First-principles data

Crystal	Symmetry	Functional	MAE per unit volume K in r2SCAN with self-consistent spin-orbit coupling [MJ/m³]	Magnetocrystalline anisotropy energy (MAE) per magnetic atom from self-consistent r²SCAN calculations [meV]
MnInAs	P4/nmm	r2SCAN with spin-orbit coupling, self-consistent	0.59	0.261
Cr3FeTe6	P-31c, no. 163	r2SCAN with spin-orbit coupling, self-consistent	4.00	1.570
OsFe3Zr2	P6_3/mmc, no. 194	r2SCAN with spin-orbit coupling, self-consistent	1.33	0.253
Fe4CoPd6Pt7	Amm2	r2SCAN with spin-orbit coupling, self-consistent	1.09	0.351
WFeB	Pnma	r2SCAN with spin-orbit coupling, self-consistent	3.60	0.705
IrFe7O12	R3, no. 146	r2SCAN with spin-orbit coupling, self-consistent	2.22	0.407
CoFe4B2P	I4/mcm, no. 140	r2SCAN with spin-orbit coupling, self-consistent	0.27	0.026
Ir6Fe11La2	R-3m, no. 166	r2SCAN with spin-orbit coupling, self-consistent	-1.62	-0.272
WFe4SiB2	I4/mcm	r2SCAN with spin-orbit coupling, self-consistent	1.45	0.194
GaIrOsMn5	Pmm2, no. 25	r2SCAN with spin-orbit coupling, self-consistent	11.89	1.647
C14 Laves phase Fe2Ta	-	r2SCAN with spin-orbit coupling, self-consistent	0.56	0.071
CoMn4SiB2	I4/mcm, no. 140	r2SCAN with spin-orbit coupling, self-consistent	-0.42	-0.043
Cr2Te3	P-31c, no. 163	r2SCAN with spin-orbit coupling, self-consistent	0.96	0.387
Y4Co19Ir	Immm	r2SCAN with spin-orbit coupling, self-consistent	2.44	0.270
NaCl-type MnN	-	r2SCAN with spin-orbit coupling, self-consistent	-1.00	-0.114
AlMnTa	Cmcm, no. 63	r2SCAN with spin-orbit coupling, self-consistent	2.44	0.682